Simulation summary

- Ca5TeSe4 (space group I4/m): r2SCAN+rVV10 pressure coefficient of the band gap dE_g/dP -50.4 meV/GPa, computed volume deformation potential of the band gap aV 2.55 eV, computed volume deformation potential of the minimum direct band gap 1.76 eV, bulk modulus 50.6 GPa
- CuCsF3 (space group I4/mcm): r2SCAN+U largest sphere-integrated spin magnetic moment 0.76 μ_B, energy of the most stable non-altermagnetic spin configuration with respect to the most stable altermagnetic one -2.6 meV per magnetic atom
- Ca2MgMnSe4 (space group P2/m): HSE computed Eg (direct) 2.98 eV
- URh2Na3Se6 (space group C2/m): r²SCAN magnitude of ms(U) with SOC 2.02 μ_B